Computed values

According to r2SCAN+rVV10, the reaction In-O + HBr → In-Br + H-O of one molecule with one In-O bond in amorphous InGaZnO4 network (at one 2.07 Å bond picked for a low product, with the attacked In bonded to 6 O, and the leaving O to 1 Ga and 2 In at angles of 98° and 159° to the bond, before the molecule comes) (remark: a learned potential made the glass) has a Bader effective charge of the In being attacked of 1.93 e and a q_Bader(leaving O) of -1.29 e.